Within r2SCAN, Fe$_{2}$IrMn$_{3}$Si$_{6}$ (C2/m) (remark: doubtful) is found to have a K$_{0}$ of 268 GPa.

CS2 (P-3m1) was studied in r²SCAN+rVV10, where its mass density equals 2.962 g/cm3, its avg. NN distance r$_{NN}$ equals 2.090 angstrom, its a equals 2.907 angstrom, its unit cell dimension c equals 5.833 angstrom and its shortest interatomic distance involving C equals 2.090 angstrom. In experiments on CS2 (phase not stated), the density is 1.5539 g/cm³ (157.5 K).

ordered Mg$_{0.5}$Cd$_{0.5}$Te (P$\bar{4}$m2) was studied in AM05, where its Hill shear modulus equals 13.30 GPa, its Young's modulus E in the Hill approximation equals 35.61 GPa, its elastic modulus C$_{11}$ equals 58.46 GPa, its elastic modulus C$_{12}$ equals 21.21 GPa and its elastic modulus C$_{13}$ equals 30.98 GPa.

MoRe$_{4}$Ta$_{2}$ (C2/m) was studied in PBEsol (remark: without LO-TO splitting), where its highest optical phonon frequency at Γ equals 235 cm^-1.

Within TASK, C$_{6}$Ti$_{2}$V$_{3}$W (C2/m) (at the lattice parameters of Nb$_{3}$WTi$_{2}$C$_{6}$) is found to have a calculated band gap of 0.00 eV.

Within r2SCAN, ordered Hf$_{0.25}$Zr$_{0.25}$Ti$_{0.5}$O$_{2}$ (Pm) is found to have a hole eff. mass (directional harmonic avg.) of 1.911 mₑ.

Within PBEsol, ordered AgAl$_{0.5}$Ga$_{0.5}$Se$_{2}$ (I$\bar{4}$) ((001) biaxial strain, ε$_{∥}$ = +1.6%, ε$_{⊥}$ = 0) is found to have a hole eff. mass (directional harmonic avg.) of 0.205 mₑ, a strain energy per atom of 4.783 meV per atom and a mean in-plane stress (negative in compression) of 1.986 GPa.

Nb$_{3}$S$_{2}$ (I4/mmm) was studied in rVV10, where its K$_{0}$ equals 76 GPa.

ordered Sr$_{0.5}$Ca$_{0.5}$Sn$_{0.5}$Ge$_{0.5}$Se$_{2}$ (P1) was studied in r²SCAN+rVV10 (remark: doubtful), where its hole eff. mass (directional harmonic avg.) equals 0.504 mₑ.

Within PBEsol, AlFe$_{3}$Mn$_{4}$ (Immm) (remark: doubtful) is found to have a volume per atom of 10.9 Å³ per atom.

O (Pnnm) was studied in GW (G0W0@r²SCAN), where its calculated direct band gap equals 7.723 eV.

Cs4RbKBi2 (P-6) was studied in r2SCAN, where its relative energy E$_{rel}$ (reference: P$\bar{6}$m2 ordering) equals -1.109 meV per atom.

Within AM05, Co$_{3}$FeSc$_{2}$ (R$\bar{3}$m) is found to have a density of states N(E) averaged over approximately E$_{F}$ ± 0.2 eV of 1.169 states/eV per atom, a spin polarization P close to the Fermi level of -16.09 % and a largest atomic spin magnetic moment of 1.795 Bohr magnetons.

NbAg2 (P6/mmm) was studied in HSE06, where its density of states N(E) averaged over approximately E$_{F}$ ± 0.2 eV equals 0.239 states/eV per atom, its average Fermi velocity equals 5.330 10⁵ m/s, its Hill shear modulus equals 66.35 GPa, its Young's modulus E in the Hill approximation equals 172.1 GPa, its elastic modulus C$_{11}$ equals 247.5 GPa and its elastic modulus C$_{12}$ equals 98.52 GPa.

Within BEEF-vdW, As$_{5}$PSc$_{6}$ (C2/m) is found to have a density of states N(E) averaged over approximately E$_{F}$ ± 0.4 eV of 0.145 states/eV per atom.

Al$_{2}$Co$_{2}$FeIrTi$_{2}$ (P$\bar{4}$m2) was studied in PBEsol+DMFT, where its calculated band gap equals 0.00 eV.

Bi$_{2}$LiNbO$_{6}$ (P2$_{1}$/c) was studied in SevenNet-0 (machine-learned potential) (remark: without LO-TO splitting), where its highest optical phonon frequency at Γ equals 641 cm^-1.

Within PBEsol, Cl$_{5}$NiRb$_{2}$ (I4mm) is found to have a volume per atom of 28.4 Å³ per atom.

C$_{6}$H$_{12}$Se$_{2}$ (P$\bar{1}$) was studied in HSE06+D3(BJ), where its effective mass of electrons equals 2.40 mₑ.

Ba$_{6}$SSe$_{3}$Te$_{2}$ (C2/m) (-0.8% (100) biaxial strain) was studied in HSE06, where its calculated band gap equals 2.46 eV.

Ir$_{5}$Ni$_{7}$ (P3m1) was studied in r2SCAN (remark: doubtful), where its net magnetic moment μ equals 0.64 Bohr magnetons per atom.

Within PBEsol, ordered ZnSe$_{0.2}$Te$_{0.8}$ (Cm) (uniaxial [001] strain of +3%) is found to have a hole eff. mass (directional harmonic avg.) of 0.182 mₑ, a strain energy per atom of 5.916 meV per atom and a uniaxial stress σ (positive in tension) of 2.447 GPa.

Within r2SCAN, AlCrF$_{6}$ (P4/mmm) (120° spin spiral) is found to have a net magnetic moment μ of 0.00 Bohr magnetons per atom.

Ruddlesden-Popper Ba2SnO4 (I4/mmm) (+2% uniaxial strain along [110]) was studied in TASK, where its median ħω of optical transitions equals 10.53 eV.